Calculated properties

| Formula | Symmetry | System | Method | Remark | Result |
|---|---|---|---|---|---|
| Si substituting for Cu at the Σ5 (310)[001] symmetric tilt grain boundary in θ-CuAl2 | - | 2.2 solute atoms per nm² | r²SCAN | may include another fault beside the boundary; the solute's site lies off the boundary plane | shortest Si–Cu interatomic distance 2.33 Å; shortest Si–Al interatomic distance 2.55 Å; silicon solute charge by Bader partitioning -2.02 e; normal expansion relative to the clean grain boundary 0.08 Å |
| amorphous Y2O3 network | - | reaction Y-O + H2 → Y-H + H-O of one molecule with one Y-O bond, at one 2.28 Å bond picked for a low product, with the attacked Y bonded to 6 O, and the leaving O to 4 Y at angles of 89°, 100° and 134° to the bond, in the product | r2SCAN+rVV10 | a learned potential made the glass; other bonds change too; the attacked bond doesn't fully break | Y(attacked)–O(leaving) distance 2.39 Å; distance between the attacked Y and the attacking H of the molecule 2.41 Å; distance between the molecule's attacking and transferred hydrogen atoms 2.61 Å; internuclear distance r from the migrating H to the leaving-group O 0.99 Å |
| aqueous acid–base equilibrium [Sn(C6H6O7)(OH)2(H2O)2] ⇌ [Sn(C6H5O7)(OH)2(H2O)]⁻ + H⁺ + H2O | - | ligand, in any protonation state: citrate | PBE0-D3(BJ)/SMD//B3LYP-D4 with 12 explicit outer waters | the same calculation in ωB97M-V/SMD missed its lab check; the method's mean absolute error on like measurements is 2.2 log units | pK_a at 25 °C -1.3 |
| a-In-Zn-O (cation ratio In:Zn = 1:3) | - | O atom (bonded to 1 In and 3 Zn; to 4 Zn without the defect; 2.59 Å from the defect) at two interstitial H from a split H2 (charge 0; as one H on metal and a hydroxyl; the metals nearest to either H are Zn at 1.6 Å, Zn at 1.7 Å, Zn at 2.5 Å, Zn at 2.5 Å and In at 2.7 Å) | LAK on r2SCAN geometries | such values missed their lab check; a learned potential made the glass; includes a lasting rearrangement of the glass | ¹⁷O C_Q 2.80 MHz |
| GB diffusion of C in bcc Mo (along the Σ5(210)[001] STGB) | - | - | r²SCAN | this method missed its lab check | energy barrier for interstitial carbon migration parallel to [001] 1.48 eV; energy barrier for interstitial carbon migration parallel to [1-20] 1.92 eV |
| gas-phase proton-transfer reaction Si(OCH3)3(OH) + H2O → Si(OCH3)2(OH)2 + CH3OH | - | - | CCSD(T)//ωB97X-D3(BJ) | - | reaction enthalpy ΔHr (298 K) 4.3 kJ mol⁻¹ |
| β-Si3N4(0001) (6.0 NH2/nm², 6.0 NH/nm²) | - | C atom (in a molecule with no bond to the surface; bonded to 2 H, O and C; one of 3 alike) of intact adsorbed (3-aminopropyl)triethoxysilane, coverage 0.67 per nm² | r2SCAN ΔSCF on r2SCAN+rVV10 geometries | its lab check passed, but had no case like this | C 1s binding energy (referenced to the vacuum level of the adsorbate-free surface, calibrated to one measured line) 291.09 eV |
| isolated Ag adatom on Fe(100) | - | - | transition-state theory on r2SCAN+rVV10 with RPBE's prefactor | this method missed its lab check on barriers; the prefactor is assumed, and may be tenfold off | rate per path of the adatom exchange mechanism with a surface-layer atom at 25 °C 3.7e-06 s⁻¹; rate per path of the adatom exchange mechanism with a surface-layer atom at 100 °C 0.013 s⁻¹; rate per path of the adatom exchange mechanism with a surface-layer atom at 250 °C 150 s⁻¹; rate per path of the adatom exchange mechanism with a surface-layer atom at 400 °C 26000 s⁻¹ |
| tetragonal (P42/nmc) HfO2 with Gd on 6.25% of the cation sites and compensating vacancies on 1.56% of the O sites | - | clamped to the polar phase's (111) plane at -3% biaxial strain, in its own lowest orientation, one quasi-random Hf30Gd2O63 cell | DFT-LDA | the same calculation in r2SCAN+rVV10 missed its lab check; the tetragonal cell is distorted, and is tetragonal only on average | film energy relative to the polar orthorhombic phase (Pca2_1) film -26.8 meV per formula unit |
| amorphous In-Ga oxide (In:Ga = 1:2) | - | O atom (bonded to 1 In and 2 Ga; 3.15 Å from the defect) at an O vacancy (charge +2; the missing O was bonded to 1 In and 2 Ga; nearest metals In at 2.1 Å, Ga at 2.2 Å, Ga at 2.4 Å, Ga at 3.0 Å and Ga at 3.7 Å) | HSE06 on r2SCAN geometries | such values missed their lab check; a learned potential made the glass; includes a lasting rearrangement of the glass | ¹⁷O C_Q 5.08 MHz |
| gaseous Mg2(C9H20NSi)4 in the saturated vapor over solid Mg2(C9H20NSi)4 (C9H20NSi has SMILES C[Si](C)(C)[N-]C1CCCCC1) | - | molecular crystal, space group P-1, 1 formula unit per primitive cell | rev-vdW-DF2 | this method missed its lab check on differences between like compounds; melting and decomposition are ignored; this method overstates metal-organics' vapor pressures, on average over tenfold; a very soft mode may overstate the entropy and pressure; this functional's sublimation energies depend on the pseudopotentials | yi at T_sat(1 Torr) 0.0046 |
| amorphous In-Ga-Zn-O (In:Ga:Zn = 2:1:1) | - | In atom (bonded to 5 O; 2.69 Å from the defect) at interstitial H (charge -1; as a hydroxyl; nearest metals Zn at 2.6 Å, In at 2.7 Å, In at 3.0 Å, In at 3.1 Å and In at 3.1 Å) | r²SCAN | not checked against measurements; a learned potential made the glass; metals trap two of the electrons, and in HSE06 such forms are almost never as stable as charge +1; includes a lasting rearrangement of the glass; without the cell's charged background, about 0.2 eV higher per unit of positive charge; with the core hole its sign may differ | In 1s XPS binding energy shift (initial-state approximation) referenced to the mean of all In sites in the defect-free film 0.14 eV; defect-induced initial-state shift in the In 1s binding energy of the same atom -0.20 eV |
| structurally distorted (100)-oriented cubic TaN with a bare surface | - | C atom (bonded to H, 2 C and Pt) of intact adsorbed Pt(MeCp)Me3, coverage 0.65 per nm² | PBEsol ΔSCF on r2SCAN+rVV10 geometries | not checked against measurements; the thin slab distorts; the surface is metastable, as it has a lower form; partly dissociated, with a bond stretched by over 18%; the slab is probably too thin, so it may be 0.4 eV off | core-level C 1s binding-energy shift (relative to C bonded to H, 2 C and Pt in gaseous Pt(MeCp)Me3, 1.42, 1.43 and 2.33 Å from its heavy neighbours, after adding the adsorbate-free surface's work function) -1.75 eV |
| a-In-Zn-O (cation ratio In:Zn = 1:2) | - | Zn atom (bonded to 4 O at 1.96 to 2.02 Å), defect-free, quenched sample 6 | r2SCAN with semicore states | such values missed their lab check; a learned potential made the glass | C_Q (e²qQ/h) of ⁶⁷Zn 28.8 MHz |
| amorphous In-Ga-Zn-O (In:Ga:Zn = 1:1:2) | - | O atom (bonded to 4 Zn; 3.70 Å from the defect) at an O vacancy with one H 3.7 Å away (charge -1; as H on metal; the missing O was bonded to 2 Ga and 1 Zn; the metals nearest to the vacant site are Zn at 1.4 Å, In at 1.9 Å, Zn at 2.3 Å, Ga at 3.0 Å and Zn at 3.3 Å) | r²SCAN | such values missed their lab check; a learned potential made the glass; metals trap two of the electrons, and in HSE06 such forms are almost never as stable as charge +1 | ¹⁷O C_Q 1.15 MHz; EFG tensor asymmetry 0.63 |
| luzonite-type Ga3AlAs4 | - | Pb-for-Ga substitution, an ordered alloy, with the pure elements as reservoirs | r2SCAN with HSE06 band edges | not checked against measurements | defect formation energy at mid-gap 1.70 eV; equilibrium charge state for a mid-gap Fermi level 1 e |
| single O vacancy near where Al2O3 meets the Ga-terminated (001) face of GaAs | - | 0.1 Å into the amorphous Al2O3 from interface 2, the lower cation-terminated (001) face of GaAs against Al2O3, at a site bonded to 1 Al + 2 Ga | TASK | one site in one model; the same calculation in HSE06 missed its lab check | effective Hubbard correlation energy U of the defect at charge 0 1.79 eV; effective Hubbard correlation energy U of the defect at charge -1 0.37 eV |
| CoSi2 | Fm-3m | free-standing 1.13 nm thick (110) film, 6 atomic layers, with 5 H atoms/nm² adsorbed in an ordered layer on the top face | RPBE on rescaled r2SCAN geometries | - | electronic density of states D(EF) per atom of the conducting material 0.436 states/(eV atom) |
| m-ZrO2 | - | Cl-for-O substitution, on the O site with 3 Zr neighbours at a mean 2.09 Å, net spin 0 μB at charge +3 and 1 μB at charge +2, in a metastable form at charge +2 | HSE | it has rearranged away from the named sites; the same atoms are lower as another defect; one charge is never the lowest (negative U); one vibration describes it poorly; such values missed their lab check | effective phonon energy at charge +3, +3/+2 configuration coordinate 39 meV; Huang–Rhys factor on the q = +2 potential energy surface, starting from the q = +3 structure 120; effective phonon energy at charge +2, +3/+2 configuration coordinate 28 meV; spectral width of the emission at T = 0 K (e⁻ capture, initial q = +3) 0.76 eV |
| clean (100) surface of TiN | - | I atom (bonded to Ti of the surface; one of 4 alike) of intact adsorbed SiI4, coverage 0.86 per nm² | PBEsol ΔSCF on r2SCAN+rVV10 geometries | its lab check passed, but had no case like this; partly dissociated, with a bond stretched by over 18%; at best metastable, as a reacted form is lower | I 3d5/2 BE (vs. EF, one-point calibration to experiment) 619.14 eV |
| zinc-blende SiGe | - | Ag-for-Si substitution, an ordered alloy, net spin 1 μB at charge 0 and 2 μB at charge -1 | HSE | the spin is unsure; such values missed their lab check | spectral width of the emission at T = 0 K (e⁻ capture, initial q = 0) 0.04 eV; emission FWHM at 0 K for hole capture in charge state -1 0.07 eV |
| corundum (Al2O3) | - | Cu interstitial defect adjacent to a Ga-for-Al substitution, charge +2, spin 1/2, about C1 symmetry, nucleus: Al with 6 O at 1.81 to 2.00 Å and 1 Cu at 2.24 Å, 2.24 Å from the atom with the most spin | r2SCAN on HSE06 geometries | - | ²⁷Al nuclear quadrupole coupling constant (NQCC) -1.93 MHz; net spin within the atom's Voronoi cell -0.003 electrons |
| (0001) face of bare rhenium | - | ordered monolayer of the carboxylic acid C11H5F17O2 (R-COOH → RCOO* + ½ H2, R = 1H,1H,2H,2H-perfluorodecyl), 3.05 molecules per nm², 1 per cell | r2SCAN+rVV10 on rev-vdW-DF2 geometries | not checked against measurements | ΔE_rxn per molecule (vs uncoated surface + gas, negative if favourable) -2.43 eV; work function of the surface without the monolayer 5.17 eV |
| a-Ga-Zn-O (cation ratio Ga:Zn = 1:1) | - | O atom (bonded to 1 Ga and 3 Zn; 2.67 Å from the defect) at an O vacancy with one H 2.2 Å away (charge -1; as H on metal; the missing O was bonded to 2 Ga and 2 Zn; the metals nearest to the vacant site are Ga at 1.4 Å, Ga at 1.6 Å, Zn at 2.1 Å, Zn at 2.6 Å and Zn at 2.7 Å) | r²SCAN | such values missed their lab check; a learned potential made the glass; metals trap two of the electrons | ¹⁷O C_Q 2.57 MHz; EFG tensor asymmetry 0.56 |
| otherwise hydrogen-covered silicon (001)-(2×1) surface | - | reaction Si(SiH3)4(g) → Si(SiH3)3* + SiH3* (dissociative adsorption) at neighbouring atoms of two dimers in one row (bare Si and bare Si), 2.36 nm² cell | transition-state theory on r2SCAN+rVV10 | this method missed its lab check on barriers; a lower path may exist | base-10 logarithm of the rate constant (s⁻¹) at 400 °C, with the adsorbed state as the initial state 8.8; base-10 logarithm of the rate constant (s⁻¹) at 600 °C, with the adsorbed state as the initial state 9.7; base-10 logarithm of the rate constant (s⁻¹) at 800 °C, with the adsorbed state as the initial state 10.2; base-10 logarithm of the rate constant (s⁻¹) at 1000 °C, with the adsorbed state as the initial state 10.6 |
| an In vacancy near the interface of Al2O3 on In-terminated InP(001) | - | 1.2 Å into the InP from interface 1, the upper cation-terminated (001) face of InP against Al2O3, at a site bonded to 2 O + 2 P | HSE | one site in one model; this method missed its lab check | isotropic P-31 hyperfine coupling of the atom with the largest spin density, charge state -2 205.0 MHz |
| a-Ga-Zn-O (cation ratio Ga:Zn = 5:1) | - | Zn atom (neighbours O at 1.91, 1.95, 1.99 and 2.03 Å; nearest metal Ga at 2.83 Å; 2.49 Å from the defect) at an O vacancy (charge +2; the missing O was bonded to 2 Ga and 1 Zn; nearest metals Ga at 2.0 Å, Ga at 2.1 Å, Zn at 2.5 Å, Ga at 3.6 Å and Zn at 3.7 Å) | r²SCAN | not checked against measurements; a learned potential made the glass; without the cell's charged background, about 0.2 eV higher per unit of positive charge; with the core hole its sign may differ | Zn 1s XPS binding energy shift (initial-state approximation) referenced to the mean of all Zn sites in the defect-free film 0.69 eV; defect-induced initial-state shift in the Zn 1s binding energy of the same atom 0.69 eV |
| Pt(CH3)2(CO)2 + OH → Pt(CH2)(CH3)(CO)2 + H2O (abstraction, gas phase) | - | - | ωB97M-V//ωB97X-D3(BJ) | - | Eckart tunnelling factor κ at 100 °C for the highest TS 1; Eckart tunnelling factor κ at 200 °C for the highest TS 1; Eckart tunnelling factor κ at 300 °C for the highest TS 1; Eckart tunnelling factor κ at 400 °C for the highest TS 1 |
| Nb-N bond-breaking reaction in wet etching of an oxidized niobium nitride surface (modeled as the cluster NbO(OH)2-NHNbO(OH)2) by aqueous OH⁻ | - | 3 further explicit waters, etchant at 1 mol/L, hydrolysis | ωB97M-V/SMD//B3LYP-D4 | this method missed its lab check; the change with temperature is unreliable; the metal has fewer neighbors than in many solids, so may react far more easily than its film; the metal may hold too few waters; ωB97M-V's barriers on metals are below measured ones; forms with a further bridge, which can be much lower, were left out | ΔG‡ at 80 °C (maximum rise in G from the reactants or any prior minimum) 25.0 kJ mol⁻¹; log10 of the Eyring rate constant per bond (s⁻¹) at 80 °C and 1 M etchant 9.2 |
| bare non-crystalline HfO2 | - | O atom (bonded to H and C, and to Hf of the surface; donating an H bond to O) of intact adsorbed MeOH, coverage 0.84 per nm² | r2SCAN ΔSCF on r2SCAN+rVV10 geometries | not checked against measurements; one small patch, and a learned potential made the glass; at best metastable, as a reacted form is lower | chemical shift ΔEb of the O 1s binding energy relative to O bound to H and C in gaseous methyl alcohol -0.22 eV; initial-state part of the O 1s shift (relative to O bonded to H and C in gaseous MeOH) 1.99 eV; final-state (screening) part of the O 1s shift (relative to O bonded to H and C in gaseous MeOH) -2.21 eV |
| Ni/Cu(100) (single adatom, 1.5% biaxial compression) | - | - | RPBE | not checked against measurements | surface migration energy by the hopping mechanism, easiest direction 0.713 eV; exchange diffusion barrier with a surface atom 0.828 eV |
| rhombohedral Bi2Se3 | R-3m | Ti on Bi's site | DD-RSH-CAM | - | shortest Ti–Se separation, defect charge +1 2.54 Å; off-center displacement of Ti (charge state +1) 0.23 Å; shortest Ti–Se separation, defect charge 0 2.62 Å; off-center displacement of Ti (charge state 0) 0.24 Å |